Calculated properties

| crystal | case | method | remark | height of the proposed path's energy maximum above the individually adsorbed products [eV] |
|---|---|---|---|---|
| Cl elimination from adsorbed SiH3Cl to adsorbed SiH3 on Si-terminated CoSi2(111) carrying 3.4 EtCp/nm² | surface cell area 1.49 nm² | optB88-vdW//rev-vdW-DF2 | the same calculation in rev-vdW-DF2 missed its lab check on clean surfaces' barriers; the layer rearranges into a lower form than its reference; the surface itself rearranges; the layer has a lower arrangement that the search missed; no saddle, and the path may rise further | 2.59 |